First-principles data

Q: What does ωB97M-V/C-PCM//B3LYP-D4 give for the aqueous cleavage of the Si-O bond of SiF3-OSiH3 (a cluster model of SiO2) by H3PO4 (4 further explicit waters, etchant at 1 mol/L, associative path) (remark: this method missed its lab check)?
A: The fourth transition-state free energy with respect to infinitely separated reactants (hydrogen transfer, 25 °C) is 34.3 kJ mol⁻¹, the ΔG of adduct intermediate IM4 with respect to the separate reactants at 25 °C is 23.2 kJ mol⁻¹, the relative free energy ΔG of the Si–O bond-breaking transition state TS5 at 25 °C (separated reactants taken as zero) is 48.9 kJ mol⁻¹ and the Gibbs free energy of the product complex relative to the separated reactants at 25 °C is 40.4 kJ mol⁻¹.

Q: What does ωB97M-V/C-PCM//B3LYP-D4 give for Si-N bond breaking in silicon nitride (modeled by the cluster Si(NHSiH3)2(NH2)-NHSiH3) by an aqueous F⁻/NH4⁺ etchant (reactants plus 3 explicit H2O, preformed etchant complex conc. 1 M, associative mechanism) (remark: this method missed its lab check)?
A: The TS4 Gibbs energy ΔG referenced to the separate reactants at 25 °C (Si–N bond rupture) is 30.3 kJ mol⁻¹ and the Gibbs free energy of the product complex relative to the separated reactants at 25 °C is -37.9 kJ mol⁻¹.

Q: What does DLPNO-CCSD(T)/CBS//B3LYP-D4 plus ωB97M-V/SMD solvation give for In–P bond oxidation in In(OH)2(H2O)-PH2 (InP cluster model) by aqueous H2O2 (1 additional explicit water molecule(s), etchant 1 mol/L, stepwise oxidation) (remark: this method missed its lab check; includes the metal's uptake of water; the metal may hold too few waters)?
A: The TS4 Gibbs energy ΔG referenced to the separate reactants at 25 °C (In–P bond rupture) is -281.1 kJ mol⁻¹ and the Gibbs free energy of the product complex relative to the separated reactants at 25 °C is -313.7 kJ mol⁻¹.

Q: What does LC-ωPBE-D3(BJ)/SMD//B3LYP-D4 give for the Si-N bond-breaking reaction in wet etching of silicon nitride by aqueous F⁻ (cluster model SiF3-N(SiH3)2) (associative path, 1 extra explicit water, 1 M etchant) (remark: this method missed its lab check; with so few waters the separated reactants lie too high, so the etchant seems too reactive)?
A: The TS4 Gibbs energy ΔG referenced to the separate reactants at 25 °C (Si–N bond rupture) is -57.4 kJ mol⁻¹ and the Gibbs free energy of the product complex relative to the separated reactants at 25 °C is -84.2 kJ mol⁻¹.

Task: estimate the ωB97M-V/C-PCM//B3LYP-D4 result for the silicon nitride wet-etch step in which aqueous HF with H3PO4 breaks the Si-N bond of the model cluster Si(NH2)F2-NHSiH3 (reactants plus 3 explicit H2O, preformed etchant complex conc. 1 M, associative mechanism) (remark: this method missed its lab check; no saddle was found, so a constrained structure stands in for it; in ωB97M-V/SMD it lies below a neighboring minimum, so is no barrier from that side).
Answer: TS4 Gibbs energy ΔG referenced to the separate reactants at 25 °C (Si–O bond rupture) -13.8 kJ mol⁻¹

Task: estimate the r2SCAN-D4/SMD//B3LYP-D4 result for Si-Si bond cleavage in Si(SiH3)(OH)2-SiH3 (a cluster model of silicon) by HF2⁻ in aqueous solution (extra explicit waters: 4, etchant: 1 M, mechanism: associative) (remark: this method missed its lab check; in ωB97M-V/SMD it lies below a neighboring minimum, so is no barrier from that side).
Answer: fourth transition-state free energy with respect to infinitely separated reactants (3 hydrogen transfers, 25 °C) 15.8 kJ mol⁻¹

Q: What does r2SCAN-D4/SMD//B3LYP-D4 give for aqueous-phase Si–N bond cleavage by H2O in the silicon nitride model cluster Si(NH2)2(OH)-NHSiH3 (model with 2 extra explicit waters, reacting associatively in pure water) (remark: this method missed its lab check)?
A: The TS4 Gibbs energy ΔG referenced to the separate reactants at 25 °C (Si–N bond rupture) is 22.9 kJ mol⁻¹ and the Gibbs free energy of the product complex relative to the separated reactants at 25 °C is -41.5 kJ mol⁻¹.

Q: What does ωB97M-V/SMD//B3LYP-D4 give for H3PO4 attack on an Al(OH)2(H2O)-AsH2 cluster representing AlAs with Al–As bond rupture in aqueous medium (3 additional explicit H₂O, etchant at 1 mol L⁻¹, path starting with binding of the new group at the metal center) (remark: this method missed its lab check; in ωB97M-V/SMD it lies below a neighboring minimum, so is no barrier from that side; includes the metal's uptake of water; the metal may hold too few waters)?
A: The TS4 Gibbs energy ΔG referenced to the separate reactants at 25 °C (Al–As bond rupture) is -73.1 kJ mol⁻¹.

Q: What does ωB97M-V/C-PCM//B3LYP-D4 give for breaking of the germanium-oxygen (Ge-O) bond of the GeO2 model cluster Ge(OH)3-OGe(OH)3 by ethanedioic acid in water (extra explicit waters: 3, etchant: 1 M, mechanism: associative) (remark: this method missed its lab check)?
A: The fourth transition-state free energy with respect to infinitely separated reactants (hydrogen transfer, 25 °C) is 23.1 kJ mol⁻¹, the ΔG of adduct intermediate IM4 with respect to the separate reactants at 25 °C is 11.5 kJ mol⁻¹, the Gibbs free energy of the fifth transition state (2 H transfers) relative to the separated reactants at 25 °C is 38.1 kJ mol⁻¹, the ΔG(INT5, adduct) at 25 °C relative to separated reactants is 32.4 kJ mol⁻¹ and the Gibbs free energy of the product complex relative to the separated reactants at 25 °C is 19.4 kJ mol⁻¹.

Q: What does PBE0-D3(BJ)/SMD//B3LYP-D4 give for H3PO4 attack on a WO2(OH)-OWO2OH cluster representing WO3 with W–O bond rupture in aqueous medium (4 additional explicit H₂O, etchant at 1 mol L⁻¹, path starting with binding of the new group at the metal center) (remark: this method missed its lab check; includes the metal's uptake of water; the metal may hold too few waters; forms with a further bridge, which can be much lower, were left out)?
A: The TS4 Gibbs energy ΔG referenced to the separate reactants at 25 °C (W–O bond rupture) is 4.4 kJ mol⁻¹ and the Gibbs free energy of the product complex relative to the separated reactants at 25 °C is -16.7 kJ mol⁻¹.

Task: estimate the r2SCAN-D4/SMD//B3LYP-D4 result for the combined attack of HF and H3O⁺ in water that cleaves the Ge–N bond of the oxidized germanium nitride surface model GeF3-NH2 (reactants plus 3 explicit H2O, preformed etchant complex conc. 1 M, associative mechanism) (remark: this method missed its lab check).
Answer: ΔG(TS4) vs. separated reactants (Ge-N breaks, H transfer, 25 °C) 0.9 kJ mol⁻¹ and Gibbs free energy of the product complex relative to the separated reactants at 25 °C -123.5 kJ mol⁻¹

Q: What does r2SCAN-D4/SMD//B3LYP-D4 give for aqueous Hf-O scission with H2O2 as the etching species (no O-O cleavage, HfF3-OHf(OH)3 cluster for HfO2) (3 additional explicit H₂O, etchant at 1 mol L⁻¹, path starting with binding of the new group at the metal center) (remark: this method missed its lab check; includes the metal's uptake of water; the metal may hold too few waters; forms with a further bridge, which can be much lower, were left out)?
A: The TS4 Gibbs energy ΔG referenced to the separate reactants at 25 °C (Hf–O bond rupture) is -87.2 kJ mol⁻¹ and the Gibbs free energy of the product complex relative to the separated reactants at 25 °C is -112.0 kJ mol⁻¹.

Q: What does LC-ωPBE-D3(BJ)/SMD//B3LYP-D4 give for the scission by aqueous HF2⁻ of the Ge–N bond in a GeF3-NH2 cluster modeling the oxidized surface of germanium nitride (extra explicit waters: 3, etchant: 1 M, mechanism: associative) (remark: this method missed its lab check)?
A: The relative Gibbs energy of transition state 4 with respect to the separated reactants, Ge-F bond forming and H transfer, at 25 °C is -30.6 kJ mol⁻¹, the ΔG of adduct intermediate IM4 with respect to the separate reactants at 25 °C is -96.2 kJ mol⁻¹, the relative free energy ΔG of the Ge–N bond-breaking transition state TS5 at 25 °C (separated reactants taken as zero) is -24.2 kJ mol⁻¹ and the Gibbs free energy of the product complex relative to the separated reactants at 25 °C is -113.9 kJ mol⁻¹.

Task: estimate the r2SCAN-D4/SMD//B3LYP-D4 result for Si–O bond cleavage in water of the SiON model cluster Si(NH2)3–OSiH3 by HF with added HCl (reactants plus 3 explicit H2O, preformed etchant complex conc. 1 M, associative mechanism) (remark: this method missed its lab check).
Answer: fourth transition-state free energy with respect to infinitely separated reactants (hydrogen transfer, 25 °C) -72.1 kJ mol⁻¹, ΔG of adduct intermediate IM4 with respect to the separate reactants at 25 °C -65.9 kJ mol⁻¹ and Gibbs free energy of the product complex relative to the separated reactants at 25 °C -148.2 kJ mol⁻¹

Q: What does ωB97M-V/SMD//B3LYP-D4 give for the aqueous etch step in which OH⁻ breaks the Si-O bond of the Ga-silicate cluster SiF3-OGa(OH)2(H2O) (extra explicit waters: 3, etchant: 1 M, mechanism: associative) (remark: this method missed its lab check; the vibrations don't confirm a saddle; includes the metal's uptake of water; the metal may hold too few waters; forms with a further bridge, which can be much lower, were left out)?
A: The ΔG(TS4) vs. separated reactants (Si-O breaks, H transfer, 25 °C) is -37.1 kJ mol⁻¹.

Q: What does ωB97M-V/SMD//B3LYP-D4 give for Si–N bond cleavage in Si(OH)2F-NHSiH3 (a silicon nitride cluster model) by OH⁻ with N(CH3)4⁺ in aqueous solution (reactants plus 3 explicit H2O, preformed etchant complex conc. 1 M, associative mechanism) (remark: this method missed its lab check)?
A: The TS4 Gibbs energy ΔG referenced to the separate reactants at 25 °C (Si–N bond rupture) is -7.1 kJ mol⁻¹ and the Gibbs free energy of the product complex relative to the separated reactants at 25 °C is -52.9 kJ mol⁻¹.

Q: What does ωB97M-V/SMD//B3LYP-D4 give for the reaction Si(OH)F2-OSi(OH)3 + HO2⁻ (aq, Si-O cleavage, anion O-O bond kept, SiO2 cluster model) (extra explicit waters: 3, etchant: 1 M, mechanism: associative) (remark: this method missed its lab check; in ωB97M-V/SMD it lies below a neighboring minimum, so is no barrier from that side)?
A: The TS4 Gibbs energy ΔG referenced to the separate reactants at 25 °C (Si–O bond rupture) is -0.7 kJ mol⁻¹.

Task: estimate the ωB97M-V/C-PCM//B3LYP-D4 result for the aqueous cleavage of the Si-O bond of SiF3-OSn(OH)3 (a cluster model of a silicate of Sn) by F⁻ (3 further explicit waters, etchant at 1 mol/L, associative path) (remark: this method missed its lab check; in ωB97M-V/SMD it lies below a neighboring minimum, so is no barrier from that side; includes the metal's uptake of water; the metal may hold too few waters; forms with a further bridge, which can be much lower, were left out).
Answer: fourth transition-state free energy with respect to infinitely separated reactants (hydrogen transfer, 25 °C) -90.0 kJ mol⁻¹

Q: What does PBE0-D3(BJ)/SMD//B3LYP-D4 give for Si–N bond cleavage in Si(NH2)F2-N(SiH3)2 (a silicon nitride cluster model) by OH⁻ with N(CH3)4⁺ in aqueous solution (reactants plus 3 explicit H2O, preformed etchant complex conc. 1 M, associative mechanism) (remark: this method missed its lab check)?
A: The TS4 Gibbs energy ΔG referenced to the separate reactants at 25 °C (Si–N bond rupture) is 10.5 kJ mol⁻¹ and the Gibbs free energy of the product complex relative to the separated reactants at 25 °C is -71.6 kJ mol⁻¹.